{"compound": "pristine W(110)", "system": "AlCl3 adsorbed on a full inhibitor layer of (dimethylamino)trimethylsilane (bound by SiMe3(NMe2) → SiC5H14N* + ½ H2; 2.0 per nm²), less one molecule per cell,, 1.48 nm² cell", "method": "r2SCAN+rVV10", "remark": "not checked against measurements", "molecular ΔE_ads (negative for binding) [eV]": -3.12}
{"compound": "amorphous Al2O3 with 7.2 OH per nm²", "system": "bis(ethylcyclopentadienyl)ruthenium adsorbed on a full inhibitor layer of ethanol (bound by EtOH + OH* → C2H5O* + H2O; 5.4 per nm²), 1.11 nm² cell", "method": "r2SCAN+rVV10", "remark": "not checked against measurements; one patch of a glass that a learned potential made; the slab has a lower form", "molecular ΔE_ads (negative for binding) [eV]": -0.76}
{"compound": "amorphous SiO2 functionalized with 4.1 Si-CH3 groups per square nanometer", "system": "aniline adsorbed, 1.45 nm² cell", "method": "r2SCAN+rVV10", "remark": "not checked against measurements; one patch of a glass that a learned potential made; the slab may have a lower form", "molecular ΔE_ads (negative for binding) [eV]": -0.83}
{"compound": "bare Mo(110)", "system": "trimethylindium adsorbed on a full inhibitor layer of (dimethylamino)trimethylsilane (bound by SiMe3(NMe2) → SiC5H14N* + ½ H2; 2.0 per nm²), less one molecule per cell,, 1.54 nm² cell", "method": "r2SCAN+rVV10", "remark": "not checked against measurements", "molecular ΔE_ads (negative for binding) [eV]": -0.73}
{"compound": "bare (100) face of TiN", "system": "MoCl5 adsorbed on a full inhibitor layer of benzenethiol (bound by PhSH → C6H5S* + ½ H2; 2.8 per nm²), less one molecule per cell,, 1.78 nm² cell", "method": "rev-vdW-DF2//r2SCAN+rVV10", "remark": "not checked against measurements; the inhibitors move aside, over an unknown barrier", "molecular ΔE_ads (negative for binding) [eV]": -4.80}
{"compound": "amorphous HfO2 with 6.7 OH per nm²", "system": "MoO2Cl2 adsorbed on a full inhibitor layer of butylphosphonic acid (bound by BuPO3H2 + OH* → PC4H10O3* + H2O; 3.3 per nm²), 1.19 nm² cell", "method": "HSE06-D3(BJ)//r2SCAN+rVV10", "remark": "not checked against measurements; includes a rearrangement of the surface; one patch of a glass that a learned potential made; the reference layer relaxed to a lower form", "molecular ΔE_ads (negative for binding) [eV]": -0.82}
{"compound": "pristine Cu(111)", "system": "H2 adsorbed on a full inhibitor layer of methanethiol (bound by MeSH → CH3S* + ½ H2; 6.1 per nm²), 1.48 nm² cell", "method": "rev-vdW-DF2//r2SCAN+rVV10", "remark": "r2SCAN+rVV10 missed its lab check on layers' densities and losses", "molecular ΔE_ads (negative for binding) [eV]": -0.05}
{"compound": "Si(100)-(2×1), with one NH2 and one H on each dimer, and every NH2 on the same side of the row", "system": "butanethiol adsorbed, 1.18 nm² cell", "method": "ωB97M-V//r2SCAN+rVV10", "remark": "not checked against measurements", "molecular ΔE_ads (negative for binding) [eV]": -0.58}
{"compound": "OH-terminated amorphous TiO2 (4.1 OH nm⁻²)", "system": "(ethylcyclopentadienyl)(pyrrolyl)ruthenium adsorbed, 1.46 nm² cell", "method": "r2SCAN+rVV10", "remark": "not checked against measurements; one patch of a glass that a learned potential made", "molecular ΔE_ads (negative for binding) [eV]": -1.77}
{"compound": "amorphous Si3N4 film surface with NH2 and NH site densities of 4.3 and 4.3 nm⁻², respectively", "system": "Si2H6 adsorbed, 1.16 nm² cell", "method": "r2SCAN+rVV10", "remark": "not checked against measurements; one patch of a glass that a learned potential made; the slab has a lower form", "molecular ΔE_ads (negative for binding) [eV]": -0.49}
{"compound": "pristine Ru(0001)", "system": "pentakis(dimethylamido)tantalum adsorbed on a full inhibitor layer of aniline (bound by aniline → C6H6N* + ½ H2; 1.9 per nm²), less one molecule per cell,, 1.57 nm² cell", "method": "r2SCAN+rVV10", "remark": "not checked against measurements", "molecular ΔE_ads (negative for binding) [eV]": -1.39}
{"compound": "Cu2O(100) with 5.6 bridging OH per nm² (a model of copper's native oxide)", "system": "H2O adsorbed on a full inhibitor layer of butanethiol (bound by BuSH + OH* → C4H9S* + H2O; 5.6 per nm²), 1.43 nm² cell", "method": "HSE06-D3(BJ)//r2SCAN+rVV10", "remark": "r2SCAN+rVV10 missed its lab check on layers' densities and losses", "molecular ΔE_ads (negative for binding) [eV]": -0.13}
{"compound": "OH-terminated amorphous Ta2O5 (4.7 OH nm⁻²)", "system": "tricarbonyl(trimethylenemethane)ruthenium adsorbed on a full inhibitor layer of aniline (bound by aniline + OH* → C6H6N* + H2O; 3.9 per nm²), less one molecule per cell,, 1.27 nm² cell", "method": "ωB97M-V//r2SCAN+rVV10", "remark": "not checked against measurements; one patch of a glass that a learned potential made; the slab has a lower form", "molecular ΔE_ads (negative for binding) [eV]": -0.72}